Calculated properties

Formula	System	Theory	Remark	Result
AlN	Y_Al-Nᵢ pair, charge +1, spin 1, about C1 symmetry, nucleus: Al with 4 N at 1.84 to 1.88 Å, 2.75 Å from the atom with the most spin	r2SCAN on HSE06 geometries	-	²⁷Al C_Q 12.7 MHz; atomic spin population (Voronoi partitioning) 0.040 electrons
alpha-Al₂O₃	F_O-F_O pair, charge +1, spin 1/2, about C2 symmetry, nucleus: Al with 4 O at 1.80 to 1.99 Å, with the most spin, mean of 2 alike	HSE06 hybrid DFT	this charge is never the stable one	²⁷Al C_Q -1.90 MHz; EFG asymmetry (V_xx − V_yy)/V_zz 0.48; atomic spin population (Voronoi partitioning) 0.228 electrons; atomic s spin population ρ_s (PAW sphere) 0.064 electrons; N_p↑ − N_p↓ in the atom's PAW sphere 0.055 electrons; d-projected spin magnetization within the atom's PAW sphere 0.013 electrons